[r2SCAN on HSE06 geometries] wurtzite aluminum nitride, S_N-V_Al complex, charge +1, spin 3/2, about Cs symmetry, nucleus: Al with 4 N at 1.87 to 1.88 Å, 1.88 Å from the atom with the most spin, mean of 2 alike (remark: the ground state is unsure; the isotropic part lacks core polarization): a_iso(²⁷Al) = -9.37 MHz, axial part b of the aluminum-27 hyperfine interaction (A∥ = A_iso + 2b) = 0.37 MHz
[HSE06] alpha-Al2O3 (R-3c), Mo on Al's site, charge +1, spin 1, about C1 symmetry, nucleus: Al with 6 O at 1.85 to 1.97 Å, 3.28 Å from the atom with the most spin (remark: the isotropic part lacks core polarization): a_iso(²⁷Al) = 9.68 MHz, axial part b of the aluminum-27 hyperfine interaction (A∥ = A_iso + 2b) = 0.98 MHz